compound & space group & system & method & remark & result \\
\hline
MgSSeTe$_{2}$Zn$_{3}$ & Pm, No. 6 & - & GGA-PBEsol & - & crystal density 4.832 g/cm^3; mean distance to the closest neighbouring atom 2.460 Å; lattice parameter along the a axis 6.842 Å; unit cell dimension b 4.121 Å; c lattice constant 7.149 Å; conventional unit cell angle β 90.29 ° \\
Cl$_{2}$CsLi & P4/nmm, No. 129 & - & revPBE+D3(BJ) & - & formation enthalpy -2.09 eV per atom \\
O$_{4}$TiW (0 0 1) surface & P-42$_{1}$m, No. 113 & 11.6 Å slab & GGA-PBE & - & N(E$_{F}$) 0.514 states/eV per atom \\
CGeO$_{6}$Si & P2, No. 3 & - & MACE-MPA-0 (machine-learned potential) & - & mean atomic volume 12.5 Å³/atom \\
HfNb$_{2}$O$_{8}$Zr & Pmm2, No. 25 & neutral point defect v$_{O}$ (site 4 of 6), 24-atom supercell, elemental reference states & GGA-PBEsol & - & defect formation enthalpy ΔH$_{f}$ 4.54 eV \\
vanadium monoselenide (VSe) & - & (11-20)-cut slab, thickness: approx. 7 Å & GGA-PBEsol & not the ground state & lattice parameter along the a axis 5.776 Å; unit cell dimension b 6.339 Å; mean distance to the closest neighbouring atom 2.470 Å; thickness between the outermost atoms 5.975 Å \\
C$_{3}$NbTaV & P3m1, No. 156 & - & r²SCAN & - & average DOS within approximately ±0.4 eV of the Fermi level 0.419 states/eV per atom \\
HfNiGeSi & P21/m & (010) surface, 7.3 Å film & LDA & doubtful: it includes the strain energy of another functional's geometry & surface energy σ 2.05 J m-2 \\